DFT results

| compound | system | theory | remark | energy of removal at the most favourable site found, using surface ligands where any are needed [eV] |
|---|---|---|---|---|
| H-terminated Si(110) (one H per top Si atom) with 4.8 HF per nm² adsorbed | removal of one surface atom as SiF2(g), A = 1.25 nm² per surface cell | r2SCAN+rVV10 | not checked against measurements; a rebuilt layer, which a real surface needn't reach; an upper bound | 2.21 |